First-principles data

| formula | case | method | remark | vertical photoluminescence energy for electron capture at charge +1 [eV] |
|---|---|---|---|---|
| m-hafnium oxide | Ba incorporated on the Hf sublattice (Ba$_\text{Hf}$), net magnetization 1 μB (q = +1), 0 μB (q = 0) | r2SCAN meta-GGA | such energies were too low in their lab check | 3.30 |